Computed values

Calculations on tetragonal Pd$_{5}$SnTe [P4/mmm] with r²SCAN yield a main component V$_{zz}$ of the EFG tensor at Sn of -3.20 ×10²¹ V/m², a tin electric field gradient (EFG) asymmetry parameter of 0.00, a main component V$_{zz}$ of the EFG tensor at Te of 10.1 ×10²¹ V/m² and a tellurium electric field gradient (EFG) asymmetry parameter of 0.00.
With r²SCAN, we obtain for tetragonal CoNiZn$_{2}$ [I4/mmm] an antiferromagnetic ordering temperature of 382 K, a molecular-field ordering temperature of 434 K and a magnon band width of 174 meV.
With r²SCAN, we obtain for tetragonal RbLa$_{9}$Ir$_{4}$O$_{24}$ [I4/m] a main component V$_{zz}$ of the EFG tensor at Rb of -5.60 ×10²¹ V/m², a rubidium electric field gradient (EFG) asymmetry parameter of 0.00, a magnitude of e²qQ/h at the Rb site of 18.1 MHz and a maximum rubidium nuclear quadrupole resonance (NQR) frequency of 9.03 MHz.
With HSE, we obtain for Y3Fe6CoNi2 [R-3m] a theoretical band gap of 0.0 eV.
Calculations on orthorhombic LaMgAuZn$_{2}$ [Imm2] with r²SCAN yield an ε$_{1}$ at 633 nm of -8.4 and an imaginary part of the dielectric function at 633 nm of 15.
Calculations on AuSiAs [C2] with r²SCAN yield a theoretical minimum vertical gap between the valence and conduction bands of 0.95 eV and a theoretical band gap with SOC of 0.58 eV.
Calculations on Na3Mg2TcO6 [C2/m] with r²SCAN yield a hole mass along the b-axis of 2.5 m_e, an effective hole mass along a direction tilted 6° from the normal to the b–c plane of 3.9 m_e and a m$_{h}$* (6° from c) of 8.0 m_e.
Calculations on CoPS [Pca21] with r²SCAN yield an elastic stiffness constant C$_{44}$ of 117 GPa, an elastic stiffness constant C$_{55}$ of 116 GPa and an elastic stiffness constant C$_{66}$ of 118 GPa.